First-principles data

At the DD-RSH-CAM level, interstitial Ti in cubic Y2O3 (Ia-3) (remark: this charge state isn't settled) shows a minimum Ti–O interatomic distance in charge state +4 of 1.79 Å, a minimum Ti–O interatomic distance in charge state +3 of 1.98 Å, a minimum Ti–O interatomic distance in charge state +2 of 2.18 Å, a minimum Ti–O interatomic distance in charge state +1 of 2.26 Å, a minimum Ti–O interatomic distance in charge state -1 of 2.21 Å and a minimum Ti–O interatomic distance in charge state -3 of 2.18 Å.
At the DFT (r2SCAN) level, Ti replacing Li (TiLi) in ferroelectric LiTaO3 shows a minimum Ti–O interatomic distance in charge state -1 of 2.07 Å and a Δr(Ti) from the lattice site, q = -1 of 0.39 Å.
According to DD-RSH-CAM, Ti replacing Al (TiAl) in yttrium aluminum garnet (Y3Al5O12) (on the 16a site with 6 O neighbours at a mean 1.92 Å) has a minimum Ti–O interatomic distance in charge state +1 of 1.94 Å, a Δr(Ti) from the lattice site, q = +1 of 0.00 Å, a minimum Ti–O interatomic distance in charge state 0 of 1.99 Å, a Δr(Ti) from the lattice site, q = 0 of 0.00 Å, a minimum Ti–O interatomic distance in charge state -1 of 2.13 Å and a Δr(Ti) from the lattice site, q = -1 of 0.00 Å.
At the hybrid DFT (HSE06) level, interstitial Ti in rhombohedral LaAlO3 (R-3c) (remark: the guest may have taken a host atom's site) shows a minimum Ti–O interatomic distance in charge state +4 of 1.79 Å.
According to DFT (r2SCAN), an interstitial Ti atom (Ti_i) in trigonal YOF has a minimum Ti–O interatomic distance in charge state +4 of 1.84 Å, a minimum Ti–O interatomic distance in charge state +3 of 2.02 Å, a minimum Ti–O interatomic distance in charge state +2 of 2.16 Å, a minimum Ti–O interatomic distance in charge state +1 of 2.20 Å and a minimum Ti–O interatomic distance in charge state 0 of 2.28 Å.
At the DD-RSH-CAM level, Ti replacing Ge (TiGe) in rutile GeO2 shows a minimum Ti–O interatomic distance in charge state -1 of 2.00 Å and a Δr(Ti) from the lattice site, q = -1 of 0.00 Å.
According to DFT (r2SCAN), an interstitial Ti atom (Ti_i) in HfZrO4 (#2) (an ordered alloy) has a minimum Ti–O interatomic distance in charge state +4 of 1.84 Å, a minimum Ti–O interatomic distance in charge state +3 of 1.90 Å, a minimum Ti–O interatomic distance in charge state +2 of 1.92 Å and a minimum Ti–O interatomic distance in charge state +1 of 2.01 Å.
At the DFT (r2SCAN) level, interstitial Ti in α-Al2O3 (R-3c) (remark: the guest may have taken a host atom's site) shows a minimum Ti–O interatomic distance in charge state +4 of 1.82 Å and a minimum Ti–O interatomic distance in charge state +3 of 1.91 Å.
At the DFT (r2SCAN) level, interstitial Ti in MgO (Fm-3m) shows a minimum Ti–O interatomic distance in charge state +3 of 1.93 Å, a minimum Ti–O interatomic distance in charge state +2 of 1.84 Å, a minimum Ti–O interatomic distance in charge state +1 of 1.98 Å and a minimum Ti–O interatomic distance in charge state 0 of 1.77 Å.
According to hybrid DFT (HSE06), an interstitial Ti atom (Ti_i) in B-Ta2O5 has a minimum Ti–O interatomic distance in charge state +4 of 1.85 Å, a minimum Ti–O interatomic distance in charge state +3 of 1.90 Å, a minimum Ti–O interatomic distance in charge state +2 of 1.99 Å, a minimum Ti–O interatomic distance in charge state +1 of 2.00 Å and a minimum Ti–O interatomic distance in charge state 0 of 2.01 Å.
According to hybrid DFT (HSE06), an interstitial Ti atom (Ti_i) in beta-Ga2O3 has a minimum Ti–O interatomic distance in charge state +4 of 1.82 Å, a minimum Ti–O interatomic distance in charge state +3 of 1.88 Å and a minimum Ti–O interatomic distance in charge state +2 of 1.86 Å.
At the hybrid DFT (HSE06) level, Ti replacing Li (TiLi) in rhombohedral LiNbO3 (#161) shows a minimum Ti–O interatomic distance in charge state +3 of 1.90 Å, a Δr(Ti) from the lattice site, q = +3 of 0.08 Å, a minimum Ti–O interatomic distance in charge state +2 of 2.02 Å, a Δr(Ti) from the lattice site, q = +2 of 0.14 Å, a minimum Ti–O interatomic distance in charge state +1 of 1.98 Å and a Δr(Ti) from the lattice site, q = +1 of 0.23 Å.
According to DFT (r2SCAN), Ti replacing Zr (TiZr) in monoclinic ZrO2 (#14) has a minimum Ti–O interatomic distance in charge state -1 of 2.02 Å, a Δr(Ti) from the lattice site, q = -1 of 0.06 Å, a minimum Ti–O interatomic distance in charge state -2 of 2.09 Å and a Δr(Ti) from the lattice site, q = -2 of 0.04 Å.
At the hybrid DFT (HSE06) level, Ti replacing Sc (TiSc) in cubic Sc2O3 (#206) (on the 8a site with 6 O neighbours at a mean 2.12 Å) shows a minimum Ti–O interatomic distance in charge state +1 of 1.97 Å, a Δr(Ti) from the lattice site, q = +1 of 0.01 Å, a minimum Ti–O interatomic distance in charge state 0 of 2.08 Å, a Δr(Ti) from the lattice site, q = 0 of 0.00 Å, a minimum Ti–O interatomic distance in charge state -1 of 2.18 Å and a Δr(Ti) from the lattice site, q = -1 of 0.00 Å.
At the hybrid DFT (HSE06) level, Ti on W's site beside O on Se's site in free-standing monolayer 2H-WSe2 (remark: such sites, shapes and spins missed their lab check) shows a d_NN(Ti–O), q = +1 of 1.94 Å, a Bader charge of Ti for the defect in charge state +1 of 1.71 e, a d_NN(O–Ti), q = +1 of 1.94 Å, a Bader charge of O for the defect in charge state +1 of -1.19 e, a d_NN(Ti–O), q = 0 of 1.97 Å and a Bader charge of Ti for the defect in charge state 0 of 1.71 e.
According to DFT (r2SCAN), Ti replacing Be (TiBe) in wurtzite BeO (#186) has a minimum Ti–O interatomic distance in charge state +2 of 1.79 Å, a Δr(Ti) from the lattice site, q = +2 of 0.13 Å, a minimum Ti–O interatomic distance in charge state +1 of 1.84 Å, a Δr(Ti) from the lattice site, q = +1 of 0.22 Å, a minimum Ti–O interatomic distance in charge state 0 of 1.95 Å and a Δr(Ti) from the lattice site, q = 0 of 0.19 Å.
According to DD-RSH-CAM, Ti replacing Zr (TiZr) in orthorhombic PbZrO3 (remark: this charge state isn't settled) has a minimum Ti–O interatomic distance in charge state +2 of 1.79 Å, a Δr(Ti) from the lattice site, q = +2 of 0.19 Å, a minimum Ti–O interatomic distance in charge state 0 of 1.79 Å, a Δr(Ti) from the lattice site, q = 0 of 0.16 Å, a minimum Ti–O interatomic distance in charge state -1 of 1.96 Å and a Δr(Ti) from the lattice site, q = -1 of 0.04 Å.
According to DFT (r2SCAN), Ti on Ce's site in ceria (CeO2) (Fm-3m) has a minimum Ti–O interatomic distance in charge state +4 of 1.90 Å, a Δr(Ti) from the lattice site, q = +4 of 0.72 Å, a minimum Ti–O interatomic distance in charge state +3 of 1.88 Å, a Δr(Ti) from the lattice site, q = +3 of 0.62 Å, a minimum Ti–O interatomic distance in charge state +2 of 1.90 Å and a Δr(Ti) from the lattice site, q = +2 of 0.53 Å.
According to DFT (r2SCAN), interstitial Ti in ZnInGaO4 (R3m) (remark: the guest may have taken a host atom's site) has a minimum Ti–O interatomic distance in charge state +4 of 1.82 Å.
At the hybrid DFT (HSE06) level, interstitial Ti in wurtzite ZnO (P63mc) (remark: this charge state isn't settled) shows a minimum Ti–O interatomic distance in charge state +4 of 1.80 Å and a minimum Ti–O interatomic distance in charge state +3 of 1.86 Å.
According to DD-RSH-CAM, an interstitial Ti atom (Ti_i) in monoclinic HfO2 (#14) has a minimum Ti–O interatomic distance in charge state -2 of 2.06 Å.
At the DD-RSH-CAM level, Ti on La's site in hexagonal La2O3 (P-3m1) shows a minimum Ti–O interatomic distance in charge state -4 of 1.98 Å, a Δr(Ti) from the lattice site, q = -4 of 0.45 Å, a minimum Ti–O interatomic distance in charge state -5 of 1.93 Å and a Δr(Ti) from the lattice site, q = -5 of 0.43 Å.
At the DD-RSH-CAM level, Ti replacing Hf (TiHf) in hafnon (HfSiO4) (remark: this charge state isn't settled) shows a minimum Ti–O interatomic distance in charge state +2 of 1.88 Å, a Δr(Ti) from the lattice site, q = +2 of 0.33 Å, a minimum Ti–O interatomic distance in charge state 0 of 2.04 Å, a Δr(Ti) from the lattice site, q = 0 of 0.00 Å, a minimum Ti–O interatomic distance in charge state -1 of 2.13 Å and a Δr(Ti) from the lattice site, q = -1 of 0.00 Å.